PBEsol on HSE06 geometries predicts that the point defect Cr_Ge in α-germanium (at the measured lattice, charge -1, spin 3/2, about C3v symmetry, nucleus: Ge with 4 Ge at 2.45 to 2.46 Å, 3.97 Å from the atom with the most spin, mean of 6 alike) (remark: may be spin-contaminated; sensitive to the k-mesh; the isotropic part lacks core polarization) has an isotropic ⁷³Ge hyperfine constant of -3.94 MHz and an anisotropic ⁷³Ge hyperfine coupling constant b (A∥ = a + 2b) of 0.19 MHz.

PBEsol on HSE06 geometries predicts that Al on Ge's site next to Si on Ge's site in alpha-quartz GeO2 in P3121 (charge 0, spin 1/2, about C1 symmetry, nucleus: Ge with 4 O at 1.72 to 1.82 Å, 1.82 Å from the atom with the most spin) (remark: HSE06, which gave the structure, may spread the hole too far; the isotropic part lacks core polarization) has an isotropic ⁷³Ge hyperfine constant of 11.6 MHz and an anisotropic ⁷³Ge hyperfine coupling constant b (A∥ = a + 2b) of 0.25 MHz.

r2SCAN on HSE06 geometries gives the H_i–Sn_Ge pair in zinc-blende SiGe (an ordered alloy, charge 0, spin 1/2, about C3v symmetry, nucleus: Ge with 4 Si at 2.39 to 2.41 Å and 1 H at 2.74 Å, 3.88 Å from the atom with the most spin, mean of 3 alike) (remark: this charge is never the stable one; sensitive to the k-mesh; rough, as it's sensitive to the k-mesh; the isotropic part lacks core polarization) an isotropic ⁷³Ge hyperfine constant of -9.77 MHz and an anisotropic ⁷³Ge hyperfine coupling constant b (A∥ = a + 2b) of -1.75 MHz.